Calculated properties

Compound & Symmetry & System & Theory & Remark & Result \\
\hline
Re & P63/mmc, no. 194 & vanadium diffusing by the vacancy mechanism, substituting for Re, as a complex with a vacant Re site & optB86b-vdW on r2SCAN geometries & not checked against measurements & migration barrier (in all three dimensions) 1.53 eV; top of the highest hop in which the guest moves (above the lowest guest-vacancy pair) 0.71 eV; solute-vacancy binding energy (positive if they attract) 0.12 eV \\
reaction Co(tmeda)Cl2* → Co(CH3N(CH3)CH2CHN(CH3)CH3)Cl2* + H* on Co(0001) & - & tmeda: tetramethylethylenediamine & r2SCAN+rVV10//rev-vdW-DF2 & the same calculation in rev-vdW-DF2 missed its lab check; its magnetic state may differ from rev-vdW-DF2's; the barrier may be far too high, as the path may not begin at the reactant's lowest pose; it probably has a faster way to split; further bonds break past the saddle & energy of the transition state relative to the gas-phase reactant 0.03 eV \\
indium gallium oxide (amorphous, 3 In per 1 Ga) & - & In atom (bonded to 6 O; 3.59 Å from the defect) at an O vacancy (charge +2; the missing O was bonded to 2 In and 2 Ga; nearest metals Ga at 2.0 Å, Ga at 2.1 Å, In at 2.6 Å, In at 2.7 Å and In at 3.6 Å) & HSE06 on r2SCAN geometries & such values missed their lab check, which had only other elements; a learned potential made the glass; the sign means little, as η is near 1 & quadrupole coupling C_Q of ¹¹⁵In -137 MHz \\
4H-SiC & - & B-F pair (B(C)–F(i)), 4H polytype, charge +1, Cs symmetry, atom: the defect's F, with 1 B and 1 Si as neighbours & r²SCAN & - & single-atom (Einstein) wavenumber (stiffest axis, with all other atoms held) 769 cm-1; single-atom (Einstein) wavenumber (middle axis, with all other atoms held) 268 cm-1; single-atom (Einstein) wavenumber (softest axis, with all other atoms held) 205 cm-1 \\
SiO2 on Si(111) (model 2) & - & O atom (bonded to 2 Si at 1.62 to 1.65 Å with an angle of 139°; 4.0 Å from the defect's centre; at the interface) at a Si dangling bond (backed by three Si, a centre of the Pb family) (charge +1; 2.0 Å into the Si from the interface) in a stack & HSE06 ΔSCF & atoms' shifts narrowly missed their lab check; one small model of the interface & core-level O 1s binding-energy shift (relative to the mean line inside the amorphous SiO2 without the defect) -0.66 eV \\
an extra La atom in amorphous SiOₓ with x = 1.75 & - & charge +2, Fermi level at mid-gap, mean over cells' lowest sites & r2SCAN+rVV10 on r2SCAN geometries & not checked against measurements; the glass is a bond-switching model & solution energy (against bulk La) 0.45 eV; solution energy (against a free La atom) -3.77 eV \\
orthorhombic Pca2_1 ZrO2 with La and Sc on 3.12% and 3.12% of the cation sites and compensating V_O on 1.56% of the O sites & - & stress-free, one SQS (Zr30LaScO63), homogeneous switching, polar layers become spacers and spacers become polar & LDA & the same calculation in r2SCAN+rVV10 missed its lab check; real films switch at far lower fields & intrinsic coercive field from the path's steepest slope (forward) 7.9 MV/cm; intrinsic coercive field from the path's steepest slope (backward) 6.4 MV/cm \\
V2N & P-31m & dissolved Ca, rich limits set by the pure elements or spontaneous vacancies, ignoring other compounds & PBEsol on r2SCAN geometries & the same calculation in r2SCAN missed its lab check & equilibrium activation energy of diffusion by V vacancies, from its most stable site (V-rich) 5.23 eV; equilibrium activation energy of diffusion by V vacancies, from its most stable site (N-rich) 3.55 eV \\
SrF2 & Fm-3m, no. 225 & fluorite lattice, pulled along [100], free to deform laterally and in shear & RPBE & past the first instability in r2SCAN & true tensile stress (at 47.5% tensile strain) 26.5 GPa; true tensile stress (at 50% tensile strain) 26.5 GPa; true tensile stress (at 52.5% tensile strain) 26.4 GPa; true tensile stress (at 55% tensile strain) 26.2 GPa; true tensile stress (at 57.5% tensile strain) 25.8 GPa \\
antipolar Pbca-Hf0.5Zr0.5O2 with 6.25% of the host cations replaced by strontium and 12.5% by niobium & - & zero stress, one Hf13Zr13Nb4Sr2O64 special quasirandom structure (SQS) & HSE06 on r2SCAN+rVV10 geometries & not checked against measurements & highest filled level relative to the polar Pca21 phase's (aligned at the anions) 0.36 eV; lowest empty level relative to the polar Pca21 phase's (aligned at the anions) -0.15 eV \\
the transition state of the gas-phase protolysis AlCl3 + PH3 → Al(PH2)Cl2 + HCl & - & singlet path & ωB97X-D3(BJ) & - & Al-Cl distance (breaking bond) 2.39 Å; Al-Cl Mayer bond order (breaking bond) 0.57; H-P distance (breaking bond) 1.88 Å; H-P Mayer bond order (breaking bond) 0.33; Al-P distance (forming bond) 2.34 Å; Al-P Mayer bond order (forming bond) 0.89 \\
the aqueous cleavage of the Si-Si bond of SiH(SiH3)2-SiH3 (a cluster model of silicon) by HF2⁻ & - & 2 further explicit waters, etchant at 1 mol/L, associative path & DLPNO-CCSD(T)/CBS//B3LYP-D4 plus ωB97M-V/SMD solvation & this method missed its lab check & Gibbs energy of the product complex relative to the separated reactants (25 °C) -46.2 kJ/mol \\
hexagonal La2O3 & - & Al-N pair (AlLa–NO), charge -1, at a 4-fold site of O, C1 but nearly Cs symmetry, atom: the defect's N, with 1 Al, 3 La and 1 O as neighbours & r²SCAN & - & single-atom (Einstein) wavenumber (stiffest axis, with all other atoms held) 626 cm-1; single-atom (Einstein) wavenumber (middle axis, with all other atoms held) 416 cm-1; single-atom (Einstein) wavenumber (softest axis, with all other atoms held) 366 cm-1 \\
polar orthorhombic HfO2 & Pca21, no. 29 & Al-Ti pair (AlHf–TiHf), charge 0, spin 1/2, about C1 symmetry, nucleus: Hf with 7 O at 2.05 to 2.29 Å, 3.57 Å from the atom with the most spin & HSE06 & a lower, rearranged state exists; the electron may be partly the host's own & net spin on the atom (in its Voronoi cell) 0.000 electrons \\
indium zinc oxide (amorphous, 1 In per 1 Zn) & - & O atom (neighbours Zn at 1.91 Å (which has 4 O), Zn at 1.91 Å (4 O), In at 2.11 Å (5 O); 3.05 Å from the defect) at interstitial H (charge -1; as H on metal; nearest metals Zn at 1.6 Å, Zn at 1.7 Å, In at 3.3 Å, Zn at 3.5 Å and In at 3.6 Å) & LAK ΔSCF on r2SCAN geometries & not checked against measurements; a learned potential made the glass; usually not the lowest form at this charge; without the cell's charged background, about 0.2 eV higher per unit of positive charge & core-level O 1s binding-energy shift (relative to its element's mean in the defect-free film) -0.29 eV \\
MnCl2 surface with (10-14) orientation & - & reaction Mn* + 2 Cl* + 2 SMe2(g) → Mn vacancy + MnCl2(SMe2)2(g) at a top Mn atom (originally bonded to 5 Cl), surface unit cell of 1.58 nm² & r2SCAN+rVV10 & not checked against measurements & overall reaction energy per atom removed 0.91 eV \\
Si2H6 adsorbed on fluorinated rutile SnO2(110) with 4.7 terminal and 4.7 bridging F per nm² & - & molecular adsorption, coverage 0.78 nm⁻² & r2SCAN+rVV10 & the gap nearly closes, so it's sensitive to the cell and method; at best metastable, as a reacted form is lower in r2SCAN+rVV10; some Bader basins are ill defined & net Bader charge on the adsorbate 0.12 e \\
one H substituting for O in amorphous In2O3 & - & averaged across sites & DD-PBE0 + transition-state theory with r2SCAN prefactors & a learned potential made the glass; not checked against measurements; in r2SCAN it would probably ionise first at some sites & log10 of the lowest-barrier hop's rate per second (charge +1, H moves among the metals, at 400 °C) 0.2 \\
amorphous In-Ga oxide (In:Ga = 2:1) & - & O atom (bonded to 3 In and 1 Ga at 1.94 to 2.34 Å), defect-free, quenched sample 8 & LAK on r2SCAN geometries & such values missed their lab check; a learned potential made the glass & quadrupole coupling C_Q of ¹⁷O -2.44 MHz \\
wurtzite GaN & P63mc & interstitial Rh, charge +1, spin 1, about C3v symmetry, nucleus: N with 4 Ga at 1.94 to 1.95 Å, 5.52 Å from the atom with the most spin, mean of 3 alike & PBEsol on HSE06 geometries & - & isotropic ¹⁴N hyperfine coupling a 1.65 MHz; axial ¹⁴N hyperfine coupling b (A∥ = a + 2b) 0.23 MHz; quadrupole coupling eQVzz/h of ¹⁴N 0.05 MHz; net spin on the atom (in its Voronoi cell) 0.010 electrons \\
amorphous La2Si2O7 & - & one N2 molecule & PBE0-D3(BJ) on r2SCAN+rVV10 geometries & not checked against measurements; a learned potential made the glass; in some cells a lower path may be missing, or what the saddle joins is unconfirmed, or the top is approximate, as no saddle converged, or the barrier is only a lower bound for its path, or one of the path's saddles is unconfirmed, so the barrier may be too low & barrier to permeation (highest point of the easiest path through the glass, relative to the free gas, median over 5 cells) 2.43 eV \\
amorphous Ga-Zn oxide (Ga:Zn = 1:1) & - & Ga atom (bonded to 4 O; 3.00 Å from the defect) (the lower in coupling of 2 such) at interstitial H (charge -1; as a hydroxyl; nearest metals Zn at 2.2 Å, Zn at 2.4 Å, Ga at 2.5 Å, Ga at 3.0 Å and Ga at 3.0 Å) & HSE06 on r2SCAN geometries & such values missed their lab check; a learned potential made the glass; metals trap two of the electrons; includes a lasting rearrangement of the glass & quadrupole coupling C_Q of ⁷¹Ga 14.6 MHz \\
adsorbate-free Au(111) surface & - & ordered monolayer of the alkyne C8H6 (R-C≡CH → RCC* + ½ H2, R = phenyl), areal density 3.92 nm⁻², 2-molecule supercell & rev-vdW-DF2 & this kind of calculation missed its lab check; such tilts were far too large; without the herringbone reconstruction & mean tilt of the tails from the surface normal 36 degrees \\
SiHI2 on Co/Si-terminated CoSi(100) with 4.3 preadsorbed PF3 per nm² & - & 1.17 nm² surface supercell & r2SCAN+rVV10//rev-vdW-DF2 & the same calculation in rev-vdW-DF2 missed its lab check on clean surfaces; the slab's lower magnetic state isn't used & formation energy (against HI(g), SiH4(g) and H2(g)) -2.37 eV; change in adsorption energy from the clean surface (positive if weaker) 1.76 eV \\
(2×1) Si(100) with one fluorine atom chemisorbed on each atom of the surface dimers & - & etch step (*Si)2(*SiF)SiF → the surface without it + SiF2(g) (SiF2 leaving, with its neighbour's F; doped with As; As in place of a subsurface Si, two bonds from the site), 1.18 nm² supercell & HSE06-D3(BJ)//r2SCAN+rVV10 & r2SCAN+rVV10 missed its lab check on desorption; a state is metallic, and so sensitive to the k-mesh; for the first to leave a perfect terrace; for very heavy doping, and the dopant's effect is uncertain by about 0.1 eV; its electronic state is in doubt & reaction energy (to the separated products) 4.30 eV \\
amorphous mixed oxide of indium, gallium and zinc in the atomic proportions 2:1:2 & - & Ga atom (with a share of the trapped electrons; neighbours O at 1.86, 1.95 and 1.98 Å; nearest metal In at 2.62 Å; 1.84 Å from the defect) at an O vacancy holding one H (charge -1; as H on metal; the missing O was bonded to 3 In and 1 Ga; nearest metals Ga at 1.8 Å, In at 2.2 Å, In at 2.4 Å, In at 2.5 Å and Ga at 3.4 Å) & r2SCAN ΔSCF & not checked against measurements; a learned potential made the glass; it may ionize in a larger cell; metals trap two of the electrons, and in HSE06 such forms are almost never as stable as charge +1; without the cell's charged background, about 0.2 eV higher per unit of positive charge & core-level Ga 2p binding-energy shift (relative to its element's mean in the defect-free film) -0.32 eV \\
As-doped GaN (P63mc, 1.39% of N sites substituted, 6.1×10²⁰ cm⁻³) & - & non-SOC calculation, ordered array of neutral impurities, host at its undoped r2SCAN lattice constants & LAK on r2SCAN geometries & not checked against measurements & dopant scattering potential for electrons (rms matrix element times cell volume, between states 0.40 Å⁻¹ apart and 0.65 eV from the band edge) 30 eV Å³ \\
gas-phase oxidative-addition TS for CoH(PF3)3 + Si2H6 → CoH(SiH3)2(PF3)3 & - & singlet-state reaction & ωB97X-D3(BJ) & - & magnitude of the imaginary frequency 411 cm-1; total Hirshfeld charge on the first reactant's atoms -0.02 e \\
gaseous RhF4 & - & name: rhodium tetrafluoride & G0W0@ωB97X-D3(BJ)//ωB97X-D3(BJ) & not checked against measurements & binding energy of occupied level 1 (counted from the highest, with levels of like energy grouped) 13.1 eV; binding energy of occupied level 2 (counted from the highest, with levels of like energy grouped) 14.0 eV; binding energy of occupied level 3 (counted from the highest, with levels of like energy grouped) 14.1 eV; binding energy of occupied level 4 (counted from the highest, with levels of like energy grouped) 14.4 eV; binding energy of occupied level 5 (counted from the highest, with levels of like energy grouped) 15.1 eV; binding energy of occupied level 6 (counted from the highest, with levels of like energy grouped) 15.2 eV \\
H transfer from adsorbed SiH3Cl to the surface, leaving adsorbed SiH2Cl, on Si-terminated C54-TiSi2(111) already bearing 10.3 CH3 per square nanometer & - & 1.36 nm² surface supercell & r2SCAN+rVV10//rev-vdW-DF2 & the same calculation in rev-vdW-DF2 missed its lab check on clean surfaces' barriers; the surface itself rearranges; the layer rearranges into a lower form than its reference; the layer has a lower arrangement that the search missed; counts from the reactant's rearranged layer; the top may be too high, as its layer is in a higher form than the reactant's; may include a further rebuilding of the surface; the barrier may be too low, as DFT didn't follow the whole path & activation barrier from the adsorbed reactant 1.96 eV \\
amorphous In-Ga-Zn oxide (In:Ga:Zn = 1:3:6) & - & Zn atom (neighbours O at 1.88, 1.90 and 1.93 Å; nearest metal Zn at 2.84 Å; 2.27 Å from the defect) at an O vacancy (charge +2; the missing O was bonded to 1 Ga and 2 Zn; nearest metals Zn at 2.3 Å, Zn at 2.4 Å, Zn at 2.9 Å, Ga at 3.0 Å and Ga at 3.1 Å) & r²SCAN & not checked against measurements; a learned potential made the glass; includes a lasting rearrangement of the glass; without the cell's charged background, about 0.2 eV higher per unit of positive charge; with the core hole its sign may differ & initial-state Zn 1s binding-energy shift (relative to its element's mean in the defect-free film) 0.68 eV; initial-state Zn 1s binding-energy shift (relative to the same atom without the defect) 0.66 eV \\
short-circuited Pt(111)/wurtzite Al0.67Sc0.33N(0001)/Pt(111) capacitor & - & 8 cation planes thick, ordered alloy with zigzag chains of the rarer cation, fcc Pt strained to fit the film, abrupt single-domain model, polarized from bottom to top, with one added N atom in the layer of cation plane 3 from the bottom, one per 55 Å², neutral cell & RPBE on r2SCAN+rVV10 geometries & not checked against measurements & formation energy of the added N (relative to N2 at 0 K, uncorrected) 3.44 eV \\